First-principles data

| Crystal | Symmetry | Case | Functional | Mean separation of the defect's boron atom from 3 neighbouring oxygen atoms [angstrom] |
|---|---|---|---|---|
| α-quartz SiO2 | P3221 | B on Si's site next to Mg on Si's site, charge -1, C1 symmetry | HSE06 at r²SCAN's lattice | 1.358 |